Computed values

Formula; Symmetry; System; Functional; Remark; net spin moment [Bohr magnetons per atom]
VMo2Mn3; P4/mmm, tetragonal; -; r²SCAN; doubtful; 0.5
Co4Pd2PtMn2; C2/m, monoclinic; -; HSE06; -; 1.9
Gd2CuO4; I4/mmm; -; r²SCAN; -; 2.0
PrMnGe; P4/nmm, tetragonal; (100)-oriented surface, slab thickness = 4.0 Å; N12; -; 1.6
BaV2CoO8; P-3, trigonal; (10-10)-oriented surface, slab thickness = 8.9 Å; r²SCAN; -; 0.4
CoPt2Ni4; R3m, rhombohedral; -; LDA; -; 0.7
Mn2HfWO8; Cmmm; (010) surface, 7.0 Å film; r²SCAN; not the ground state; 0.7
MnSb2; Pa-3, cubic; (111)-oriented surface, slab thickness = 3.7 Å; vdW-DF-cx; -; 1.0
CoPd2Al3; P4/mmm, tetragonal; -; N12; -; 0.1
rock-salt ErS; -; -; HSE06; not the ground state; 1.2
CaMnCl4; P2/m, monoclinic; 2D sheet, layer count 2; PBEsol+SOC; -; 0.8
NiPtO3; R-3, rhombohedral; -; r²SCAN; not the ground state; 0.4
Ag2CrGaF8; Cmmm, orthorhombic; (010)-oriented surface, slab thickness = 7.6 Å; HSE06; -; 0.2
GdPtP; -; (11-20) film, about 10 Å thick, with La for the outermost Gd; HSE06; -; 1.4
CuZrF6; C2/m, monoclinic; (001)-oriented surface, slab thickness = 12.4 Å; SCAN+rVV10; -; 0.1
VMnFeGa; F-43m, cubic; (110)-oriented surface, slab thickness = 6.0 Å; r2SCAN+rVV10; doubtful; 1.0
VNi5As; P4/mmm, tetragonal; -; HSE12; -; 0.3
RhPt; -; slab model of the (10-11) surface, around 9 Å thick, {533} surface in the parent cubic setting, substitutional Co on the outermost Pt sites; HSE06; -; 1.2
Mn2Fe3Al4; P-3m1, trigonal; (10-10)-oriented surface, slab thickness = 14.1 Å; LDA; -; 0.8
Co4Ni3; P63/m; (0001) surface, 5.9 Å film; r²SCAN; -; 1.4
Sc5FeZn4; P4/mmm, tetragonal; (110)-oriented surface, slab thickness = 9.1 Å; PBEsol; -; 0.1
Co2NiAg; P4mm, tetragonal; -; PBEsol; -; 0.9
wolframite-type NiMoO4; -; (001)-oriented surface, slab thickness = 9.7 Å; BEEF-vdW; not the ground state; 0.3
Np2Se5; P42/nmc; (001) surface, 5.2 Å film; optB86b-vdW+SOC; doubtful: the k-mesh, or the interpolation on it, may be too coarse; 0.9
FeCr2Se4; C2/m, monoclinic; (110)-oriented surface, slab thickness = 13.6 Å; HSE06; -; 1.4
RhNiCuZn; F-43m, cubic; (110)-oriented surface, slab thickness = 6.1 Å; r2SCAN+rVV10; -; 0.2
Co5Ga4Ge; P4/mmm, tetragonal; (101)-oriented surface, slab thickness = 11.1 Å; PBEsol; -; 0.2
Zr2VFe3; P63/mmc, hexagonal; (10-10)-oriented surface, slab thickness = 13.0 Å; r²SCAN; doubtful; 0.7
TlCrO2Cl2; Pmm2, orthorhombic; 2D sheet, layer count 2; rVV10; -; 0.5
Fe4CoAl; -; (110) film, about 8 Å thick; r²SCAN; -; 2.0
MnFe3PtNi3; P4mm, tetragonal; (110)-oriented surface, slab thickness = 3.7 Å; HSE06; -; 2.2
Co2Ge; -; slab model of the (100) surface, thickness of about 7 Å, with substitution of the outermost Co by Ir; r²SCAN; -; 0.9